Simulation summary

At the DFT-PBEsol level, FeIr3Ga2 (space group P4/mmm) shows an a-axis lattice constant of 2.996 Å, a unit cell dimension c of 9.042 Å, a theoretical density of 15.80 g/cm³, a mean distance to the closest neighbouring atom of 2.589 Å, a shortest Ir–X distance (X in the first shell) of 2.577 Å and a maximum first-shell Ir–neighbour separation r_max of 2.619 Å.